NbC (columbium carbide) in No. 225, fluorine trapped by the carbon vacancy, F next to 6 Nb and 12 C by r²SCAN => QTAIM atomic charge q(F) -0.91 e, V$_{Bader}$(F) 10.2 Å³